DFT results

| Crystal | Space group | Case | Method | Remark | γ_surf [J m⁻²] |
|---|---|---|---|---|---|
| InGaP2 | P3m1 | (11-20) surface, 8.0 Å film | r2SCAN+D4 | doubtful: it includes the strain energy of another functional's geometry | 0.75 |
| Ge2LaMnPd(1 0 0) | I-4m2 | t_film = 8.5 Å | DFT-PBEsol | - | 1.53 |
| CuInLa(10-10) | P-62m | t_film = 6.4 Å | MACE-MPA-0 (machine-learned potential) | - | 0.90 |
| Co2Sn4Zn(10-11) | R-3m | t_film = 10.8 Å | DFT-HSE06 | doubtful: it includes the strain energy of another functional's geometry | 0.99 |
| CaCd2Cs2S4(0 1 0) | C2/m | t_film = 8.4 Å | MS1 | doubtful: it includes the strain energy of another functional's geometry | 0.49 |
| CaZn(11-20) | R-3m | t_film = 8.7 Å | DFT-HSE06 | doubtful: it includes the strain energy of another functional's geometry | 0.73 |
| PdPt2(1 1 0) | I4/mmm | t_film = 5.9 Å | DFT (LDA) | doubtful: it includes the strain energy of another functional's geometry | 2.36 |
| MoSi2-type Al2Os(0 0 1) | - | t_film = 16.6 Å | rSCAN | - | 2.10 |
| cubic Rb3Bi | Fm-3m | (110) surface, 12.6 Å film | HISS+SOC | doubtful: it includes the strain energy of another functional's geometry | 0.17 |
| LiBi | P4/mmm | (110) surface, 21.3 Å film | r2SCAN+SOC | doubtful: it includes the strain energy of another functional's geometry | 0.31 |
| PtTe2Ti6(10-10) | P-62m | t_film = 6.2 Å | DFT-HSE06 | doubtful: it includes the strain energy of another functional's geometry | 1.37 |
| IrNi(0 0 1) | I41/amd | t_film = 5.6 Å | SevenNet-0 (machine-learned potential) | - | 2.65 |
| N5Zr4(0 0 1) | C2/m | t_film = 13.6 Å | PET-MAD-S 1.6 (machine-learned potential) | - | 1.44 |
| Au4GaHf(1 0 0) | Cmmm | t_film = 4.9 Å | r2SCAN+SOC | doubtful: it includes the strain energy of another functional's geometry | 0.99 |
| RbGeSbBr6 | P312 | (11-20) surface, 3.6 Å film | SevenNet-0 (machine-learned potential) | - | 0.09 |
| LaPd2Sn2(0 1 0) | C2/m | t_film = 6.8 Å | PET-OMat-S (machine-learned potential) | - | 1.02 |